Computed values

When IrBa2O3(0 1 0) (Immm) (6.0 Å slab) is calculated with PBEsol, the calculated Eg is 0.00 eV.
When SnAg2SrS4 (I222) is calculated with LDA (remark: doubtful: the gap is so narrow that the bands may be crossed or inverted), the calculated Eg is 0.03 eV.